Calculated properties

| crystal | symmetry | system | theory | remark | bulk modulus [GPa] |
|---|---|---|---|---|---|
| Mn3Fe2Co2 | Fmmm | - | PET-OMat-S (machine-learned potential) | - | 179 |
| Na3BrI2 | P1 | P1-ordered, unlike-pair fraction 50% | MACE-MPA-0 (machine-learned potential) | - | 12 |
| tantalum iridium germanide TaIrGe | P-42m | - | r2SCAN meta-GGA | - | 199 |
| TiCo4Ga3 intermetallic | Pmmm | - | MACE-MPA-0 (machine-learned potential) | - | 177 |
| KYbBr3 | Pm-3m | - | HSE06 hybrid DFT | - | 23 |
| C17H10N5O8Te4 | P-1 | - | r²SCAN+D3(BJ) | - | 14 |
| Au5BiS4 | P-1 | - | PET-OMat-S (machine-learned potential) | - | 40 |
| MnFe3Pt12 intermetallic | Im-3m | - | r2SCAN meta-GGA | not the ground state | 243 |